{"compound": "Zr(NMe2)4 adsorbed on α-cristobalite SiO2(101) with 4.9 Si-CH3 per nm²", "system": "molecular adsorbate, areal density 0.61 nm⁻²", "method": "r2SCAN+rVV10", "shortest adsorbate-surface Zr(ads)···H(surf) contact (non-bonded) [Å]": 3.67}